PBE predicts that the (2 0 1) face of La₂Cu₂In [P4/mbm] has a DFT-PBE adsorption energy E_ads of intact CH₄ of -0.11 eV and a PBE dissociative adsorption energy of CH₄ with fragments on adjacent sites of 0.35 eV.